First-principles data

The (110) face of NbW3Mo2 [#74] (slab thickness = 6.1 Å) was studied in DFT-PBEsol, where its work function equals 4.0 eV.
Within rVV10, a 2D sheet of Zr2Sn3S5Se5 [#8] (2-layer-thick film) is found to have a work function of 6.1 eV.
The (11-20) face of Sc2InSe [#194] (slab thickness = 7.3 Å) was studied in DFT-HSE06, where its work function equals 3.1 eV.
Within r2SCAN+SOC, the (100) face of Ru3Rh [#44] (slab thickness = 6.7 Å) is found to have a work function of 4.5 eV.
Within DFT-r2SCAN, the (100) surface of Sc2S [P4/nmm] (10.8 Å film) is found to have a work function of 3.0 eV.
The (100) surface of CoNi2Al4 [C2/m] (8.7 Å film) was studied in SOGGA, where its work function equals 4.2 eV.
Within HISS, the (110) face of CsCl-type LiTl (slab thickness = 12.1 Å) is found to have a work function of 3.7 eV.
The (11-20) face of CaZnSi [#194] (slab thickness = 10.4 Å) was studied in DFT (LDA), where its work function equals 3.7 eV.
The (100) surface of ZrIn2Al [I4/mmm] (10.3 Å film) was studied in SCAN+rVV10, where its work function equals 4.3 eV.
The (101) face of Ti5Ru4Zn [#123] (slab thickness = 9.0 Å) was studied in DFT-r2SCAN, where its work function equals 3.7 eV.
The (10-10) face of Sc4RuZnGa2 [#166] (slab thickness = 4.0 Å) was studied in BEEF-vdW, where its work function equals 3.6 eV.
The (100) face of V3W3Mo2 [#71] (slab thickness = 4.6 Å) was studied in DFT-PBEsol, where its work function equals 4.2 eV.
The (11-20) surface of YNi2CuGa4 [R-3m] (6.1 Å film) was studied in DFT-PBEsol, where its work function equals 4.4 eV.
The (010) face of Ba2SrPd [#71] (slab thickness = 9.1 Å) was studied in r2SCAN+SOC, where its work function equals 2.3 eV.
Within DFT-PBEsol, the (10-10) surface of SrAu4CuGa2 [R-3m] (6.3 Å film) is found to have a work function of 4.1 eV.
The (100) surface of Cu3In [I4/mmm] (7.6 Å film) was studied in DFT-r2SCAN, where its work function equals 4.4 eV.